Calculated properties

HSE06 run on HfO2/SiO2 bilayer on Si(110), Si dangling bond (backed by three Si, a centre of the Pb family) with added F near the interface, 0.9 Å into the Si from interface 1, the upper (110) face of Si against SiO2 (remark: one site in one model) finished: total spin moment in charge state 0 = 0.00 μ_B, d(F–Si), shortest bond of the F atom, q = 0 = 1.619 Å, IAO charge of the F atom, charge state 0 = -0.52 e
G0W0@ωB97X-D3(BJ)//ωB97X-D3(BJ) run on gaseous IrCp(CO)(N2), name: carbonyl(cyclopentadienyl)(dinitrogen)iridium (remark: not checked against measurements) finished: negative of the energy of occupied level 7 relative to vacuum, counted from the highest, degenerate levels grouped = 13.7 eV, negative of the energy of occupied level 8 relative to vacuum, counted from the highest, degenerate levels grouped = 14.1 eV, negative of the energy of occupied level 9 relative to vacuum, counted from the highest, degenerate levels grouped = 14.6 eV, negative of the energy of occupied level 10 relative to vacuum, counted from the highest, degenerate levels grouped = 14.9 eV, negative of the energy of occupied level 11 relative to vacuum, counted from the highest, degenerate levels grouped = 15.6 eV, negative of the energy of occupied level 12 relative to vacuum, counted from the highest, degenerate levels grouped = 15.8 eV
LC-ωPBE-D3(BJ)/SMD//B3LYP-D4 run on HF2⁻ etching of the B–N bond of B(NH2)2–NHB(NH2)2 in water, a cluster representation of boron nitride, 3 further explicit waters, etchant at 1 mol/L, associative path (remark: this method missed its lab check) finished: overall free-energy barrier ΔG‡ (25 °C, largest climb from the reactants or any earlier minimum) = 63.2 kJ/mol, log10 of the reaction rate per bond in 1/s from the Eyring equation at 25 °C with 1 M etchant = 1.7
PBEsol run on single layer of SnS-type SnSiSSe with Si and Se in the upper sublayer and Sn and S in the lower sublayer, uniform polarization reversal at fixed lattice (remark: not checked against measurements) finished: transition barrier between opposite polarization states = 55.84 meV per 4-atom cell
r2SCAN ΔSCF on HSE06 geometries run on amorphous InGaZn4O7 capped with amorphous Al2O3, O atom (bonded to 3 Al at 1.74 to 1.91 Å and 1 Zn at 2.05 Å; 2.4 Å from the defect's centre; 2.1 Å into the amorphous Al2O3 from the interface) at an O vacancy (charge 0; 0.1 Å into the amorphous Al2O3 from the interface) in a stack (remark: atoms' shifts narrowly missed their lab check; one small model of the interface; includes a wider rearrangement of the stack) finished: E_B(O 1s, with defect) − E_B(O 1s, same atom without defect) = -0.51 eV
a mean-field microkinetic model on r2SCAN+rVV10//rev-vdW-DF2 (worse than guessing on published processes) run on thermal ALD of Mo5Si3 on Si-terminated Mo5Si3(110) from MoO2Cl2, then SiCl4, then H2, doses: 10 Pa for 2 s then 100 Pa for 10 s then 100 Pa for 10 s, with 5 s purges (remark: this model missed its lab check; saturation is unsure, as dense layers rebuild the surface; no growth of Mo5Si3, with solid SiO2 favoured; that may be false, as this functional puts deposition too far uphill) finished: net Mo loading per cycle at T = 400 °C = 0.00 atoms/nm², net Si loading per cycle at T = 400 °C = 0.00 atoms/nm²
r2SCAN+rVV10 run on wurtzite GaN with 16.7% Sr and 16.7% Sn on the cation sublattice, stress-free, one quasi-random Ga32Sr8Sn8N48 cell finished: effective coordination number of nitrogen = 3.4, average length of bonds to N = 1.992 Å
r2SCAN+rVV10 run on GaP (110) surface, no adsorbates, etch step HF(g) → F (on 1 Ga) + H (on 1 P) (HF splitting its H-F bond, starting over Ga and P), 1.25 nm² cell (remark: not checked against measurements) finished: E(TS) − E(adsorbed state) = 0.16 eV, ΔE_TS (relative to the separated reactants) = -0.52 eV, barrier height for the reverse reaction = 0.53 eV
RPBE//r2SCAN+rVV10 run on a-Si2N2O with coverages of 1.7 nm⁻² for NH2, 3.4 nm⁻² for OH and 3.4 nm⁻² for NH, etch step (*NH)2(*O)SiF + HCl(g) → (*NH)(*O)SiClF + *NH2 (HCl breaking the Si-N back bond), at the Si that starts bonded to F at 1.59, O at 1.64, N at 1.69 and N at 1.71 Å, whose 1.71 Å bond breaks, 1.18 nm² cell (remark: r2SCAN+rVV10 missed its lab check on barriers; a higher saddle may lie on the way; its edge-sharing tetrahedra may be unusually reactive; one patch of a glass that a learned potential made; one site of one small amorphous model; the saddle covers only a later part of the step; the surface is metastable, as it has a lower form) finished: ΔE_TS vs. isolated reactants = 0.61 eV
G0W0@ωB97X-D3(BJ)//ωB97X-D3(BJ) run on gaseous TiH3Cl, name: chlorotrihydridotitanium (remark: not checked against measurements) finished: negative of the energy of occupied level 1 relative to vacuum, counted from the highest, degenerate levels grouped = 11.6 eV, negative of the energy of occupied level 2 relative to vacuum, counted from the highest, degenerate levels grouped = 12.2 eV, negative of the energy of occupied level 3 relative to vacuum, counted from the highest, degenerate levels grouped = 12.6 eV, negative of the energy of occupied level 4 relative to vacuum, counted from the highest, degenerate levels grouped = 13.6 eV, negative of the energy of occupied level 5 relative to vacuum, counted from the highest, degenerate levels grouped = 24.8 eV
r2SCAN run on Ta4N5 (space group I4/m), O migration by the interstitial mechanism, at the highest saddle for diffusion in three dimensions, O next to 3 Ta and 4 N, host N displaced off the lattice sites finished: lower O vibrational frequency ħω normal to the jump path in a rigid host lattice = 79 meV, ħω of O (stiffer of two modes perpendicular to the path, fixed host) = 101 meV
RPBE on rescaled r2SCAN geometries run on tantalum arsenide (TaAs) (space group I4_1md), unsupported 1.17-nm-thick nanosheet with (001) faces, made, 8 atomic layers, unlike faces with the top one Ta-terminated, with 8.4 N atoms/nm² adsorbed in an ordered layer on the top face, 300 K, current along the more conductive in-plane <100> axis (remark: not checked against measurements) finished: ballistic-limit G/W (chemical potential shift Δμ = -0.2 eV) = 6.70 G₀/nm, ballistic-limit G/W (chemical potential shift Δμ = -0.1 eV) = 7.00 G₀/nm, ballistic-limit G/W (chemical potential shift Δμ = +0.1 eV) = 4.03 G₀/nm, ballistic-limit G/W (chemical potential shift Δμ = +0.2 eV) = 3.33 G₀/nm